First-principles data

Task: estimate the r²SCAN+SOC result for a neutral molybdenum-on-tungsten antisite defect (MoW) (site 3 of 3) in Mo₄TaW₅ [P4/mmm] (40-atom cell, from the pure elements) (remark: doubtful: it includes the strain energy of another functional's geometry).
Answer: formation energy 0.0 eV

Task: estimate the HSE06 hybrid DFT result for a neutral Nb vacancy (site 5 of 5) in Nb11Mo [C2/m] (36-atom cell, Mo-rich) (remark: doubtful: it includes the strain energy of another functional's geometry).
Answer: formation energy 3.1 eV

Q: What does DFT (PBEsol) give for Ir₃Rh₂ [I4/mmm]?
A: The density of states within about 0.4 eV of the Fermi level is 1.093 states/eV per atom.

Q: What does GAM give for a (110) slab of Cu₂O₃Si [Cmc2₁] (4.7 Å film)?
A: The electron affinity is 4.5 eV.

Q: What does r2SCAN meta-GGA give for a silicon substitutional on gallium (SiGa) in C₂GaHf₄Se [P6̄m2] (1 in 4)?
A: The lattice constant a is 3.356 Å, the lattice constant c is 13.08 Å, the mean distance from the doped site to its 6 nearest neighbours is 2.895 Å and the change in volume per atom is -0.637 %.

Q: What does r2SCAN meta-GGA give for a gallium substitutional on tin (GaSn) (site 1 of 2) in Ge₉SiSn₂ [P3m1] (1 in 8) (remark: doubtful: the moment doesn't fit the electron count, so bands are partly filled on this k-mesh)?
A: The net spin moment of the cell is 0.556 μB and the largest spin moment on one atom is 0.028 μB.

Task: estimate the HSE06 hybrid DFT result for a neutral aluminum vacancy (VAl) (next to 2 As and 2 Sb) in ordered AlAs₀.₇₅Sb₀.₂₅ [I2₁2₁2₁] (32-atom cell, from the pure elements) (remark: doubtful: it includes the strain energy of another functional's geometry).
Answer: formation energy 3.7 eV

Task: estimate the r²SCAN-L result for an iridium substitutional on germanium (IrGe) in Ge₃Ti₅ [P6₃/mcm] (1 in 12) (remark: doubtful: it includes the strain energy of another functional's geometry).
Answer: substitution energy 0.4 eV

Q: What does DFT (PBEsol) give for an indium substitutional on zinc (InZn) in AgSi₂SrZn [I4̄m2] (1 in 5)?
A: The density of states within about 0.4 eV of the Fermi level is 0.217 states/eV per atom.

Q: What does DFT (PBEsol) give for a neutral Au-on-Cu antisite in AuCu2Sn3 [P63/mmc] (36-atom cell)?
A: The density of states within about 0.4 eV of the Fermi level is 0.318 states/eV per atom.

Task: estimate the r²SCAN+rVV10 result for a platinum substitutional on nickel (PtNi) in γ′-AlNi₃ (1 in 24).
Answer: density of states within about 0.4 eV of the Fermi level 0.601 states/eV per atom, spin polarisation near the Fermi level -50.73 %, net spin moment of the cell 7.316 μB and largest spin moment on one atom 0.423 μB

Q: What does r2SCAN meta-GGA give for a platinum substitutional on germanium (PtGe) in orthorhombic Cu₂GeSe₃ (1 in 5)?
A: The substitution energy is 0.7 eV.